DFT results

| Formula | Space group | System | Method | Mean outward NN displacement Δr around the defect [angstrom] | Maximum change in position of a host atom [angstrom] |
|---|---|---|---|---|---|
| hexagonal Hf$_6$RuAl$_2$ | #189 | neutral missing Al atom (v$_{Al}$), 27 atoms per supercell | r2SCAN | -0.012 | 0.200 |
| H3CuZnO3Cl | P21/m | neutral H vacancy (site 1 of 2), 36-atom cell | r2SCAN | 0.201 | 0.233 |
| Ga7PAs2Sb4 | Imm2 | neutral Sb vacancy (site 1 of 4), 28-atom cell | r2SCAN | -0.319 | 1.083 |
| monoclinic Sn$_4$S$_3$Se$_4$Te | #6 | neutral S-on-Se antisite defect (S$_{Se}$) (site 2 of 4), 24 atoms per supercell | r2SCAN+D3(BJ) | -0.020 | 0.034 |
| tetragonal TiCoAgAl | #99 | neutral missing Ag atom (v$_{Ag}$), 32 atoms per supercell | r2SCAN | -0.013 | 0.047 |
| YPd6Al | P4/mmm | neutral Y-on-Pd antisite (next to 8 Pd and 4 Y), 32-atom cell | r2SCAN | 0.049 | 0.198 |
| orthorhombic HfTi$_3$C$_2$N$_2$ | #47 | neutral missing Hf atom (v$_{Hf}$), 32 atoms per supercell | r2SCAN | 0.041 | 0.094 |
| trigonal Sn$_6$GeSi$_5$ | #156 | neutral missing Sn atom (v$_{Sn}$) (site 3 of 6), 36 atoms per supercell | r2SCAN | -0.541 | 0.622 |
| tetragonal La$_2$Au$_4$Ga$_3$Si | #115 | neutral Si-on-Ga antisite defect (Si$_{Ga}$) (4-fold site), 30 atoms per supercell | r2SCAN | -0.062 | 0.068 |
| tetragonal ordered In$_{0.25}$Al$_{0.75}$P | #115 | neutral In-on-Al antisite defect (In$_{Al}$) (site 2 of 4), 32 atoms per supercell | HSE06 | 0.139 | 0.142 |
| Zr4NiGe | I422 | neutral Ge vacancy, 24-atom cell | r2SCAN | -0.033 | 0.143 |
| monoclinic W$_3$Si$_5$C$_8$ | #8 | neutral missing W atom (v$_{W}$) (site 2 of 3), 32 atoms per supercell | r2SCAN | 0.017 | 0.226 |